Simulation summary

Q: What does r2SCAN + SOC give for Sr2YCoO6 (space group I4/mmm)?
A: The MAE/V is -1.27 MJ/m³ and the MCA energy is -1.0 meV per magnetic atom.

Task: estimate the r²SCAN result for Fe3 Ni12 Si1 (space group P4/mmm).
Answer: formation energy -0.20 eV per atom